Simulation summary

Crystal, System, Theory, Bond length Hf-Br [Å]
gaseous hafnium tetrabromide (HfBr4), "Hf atom (bonded to 4 Br), isolated molecule", r2SCAN+rVV10, 2.45